Simulation summary

A surface Co atom (bonded to 9 Co, and to F of the adsorbate; 0.1 Å above the adsorbate-free surface's top heavy atom; one of 4 alike) beside reacted F2 (split into 2 × F (on Co)) on pristine Co(0001) (areal coverage of 1.19 per square nanometer) was studied in PBEsol ΔSCF on r2SCAN+rVV10 geometries (remark: its lab check passed, but had no case like this; its calibration, in a metal, may not carry over; other products may be lower; about the mean of a spin-split line), where its BE(Co 2p3/2) relative to the Fermi edge with single-line experimental calibration equals 778.15 eV.
Within r2SCAN ΔSCF on r2SCAN+rVV10 geometries, a surface Co atom (bonded to 7 Si, and to Si of the adsorbate; 0.5 Å below the adsorbate-free surface's top heavy atom) beside intact adsorbed SiCl2 on clean CoSi2(111) surface with Si–Co–Si trilayer termination (areal coverage of 0.91 per square nanometer) (remark: its lab check passed, but had no case like this; its calibration, in a metal, may not carry over) is found to have a BE(Co 2p3/2) relative to the Fermi edge with single-line experimental calibration of 778.56 eV.